compound, symmetry, theory, net magnetic moment [μB/atom]
CrNTi₂, "P3̄m1, No. 164", PBEsol, 0.00